Calculated properties

Al4CO4 (Cmc2_1, #36), +1.5% [001] uniaxial strain | r2SCAN (remark: doubtful) | orientationally averaged effective hole mass (harmonic average): 6.832 m_e
Hf4FeCu3 (Pmmm, #47) | PET-OMat-S (machine-learned potential) | volume: 16.5 Å3/atom
Hf4Ni3Zn (P4/mmm) | r2SCAN | theoretical density: 12.21 g/cm³ | mean distance to the closest neighbouring atom: 2.736 Å | a-axis lattice constant: 3.181 Å | c-axis lattice parameter: 12.85 Å | average of the 8 shortest interatomic distances from the Ni site: 2.740 Å
PbSn2CdS4 (P2/m, #10) | r2SCAN | formation enthalpy: -0.51 eV per atom
Hg3Zn2Te5 (Cm) | HSE06 | volume: 32.6 Å3/atom
HfNbCoSi2 (I-4m2) | PBEsol (remark: without LO-TO splitting) | ω_max(Γ): 521 1/cm
Ba6Re2N6O (R-3, #148), -0.8% equibiaxial strain in (0001) | PET-OMat-S (machine-learned potential) | strain energy: 1.123 meV/atom | mean in-plane stress (negative in compression): -1.012 GPa
RaZn2P2 (P-3m1, #164) | PET-MAD-S 1.6 (machine-learned potential) | volume: 23.1 Å3/atom
Cd2Hg3S5 (R3m), -1.2% uniaxial strain along [1-100] | HSE06 | average strain perpendicular to the loading direction: 0.433 %
Co4PdPt3 (P-6m2, #187) | EAM (force field) | C44: 54.12 GPa | Poisson's ratio (Voigt–Reuss–Hill average): 0.383 | isotropic aggregate VP: 4.507 km/s | speed of sound (shear waves, polycrystal): 1.961 km/s | Debye temperature ΘD from the average sound velocity: 282.0 K
WFeRu6 (P4/mmm, #123), +1.12% shear deformation between [001] and [110] | r2SCAN (remark: not the ground state) | DOS within ~0.4 eV of EF: 1.102 states/eV per atom | largest local magnetic moment (spin contribution): 2.942 μ_B | strain energy: 1.020 meV/atom | shear stress: 2.134 GPa
In3Al2P3Sb2 (Imm2, #44), -1% [100] uniaxial strain | HSE06 | calculated minimum vertical band gap: 1.146 eV
Co9AgCu2 (P-1), -1% biaxial strain in the (001) plane | MACE-MPA-0 (machine-learned potential) | strain energy: 1.886 meV/atom | mean in-plane stress (negative in compression): -2.603 GPa
YFe2Al2 (I4/mmm, #139) | r2SCAN+rVV10 | DOS within ~0.2 eV of EF: 0.752 states/eV per atom | DOS spin polarization near EF: -24.66 % | largest local magnetic moment (spin contribution): 2.160 μ_B
RhCo3Ni2Cu6 (I4/mmm) | MACE-MPA-0 (machine-learned potential) | volume: 11.9 Å3/atom
Zr3Pt3Ge2Si (P-62m, #189) | r2SCAN | volume: 16.9 Å3/atom